Simulation summary

Al (Fm-3m)
functional: GGA-PBEsol
calculated band gap: 0.0 eV
lab value: band gap 0 eV (a metal, no gap)

Cu$_3$Si (No. 10), same cell size and shape as Pt$_3$Si
functional: HSE06
calculated band gap: 0.0 eV

Mg$_2$Sc$_2$Ni (No. 139), (001) in-plane biaxial strain of -1%
functional: HSE06
calculated band gap: 0.0 eV

Ag$_2$CdSiSe$_2$S$_2$ (No. 7)
functional: HSE06
calculated band gap: 1.8 eV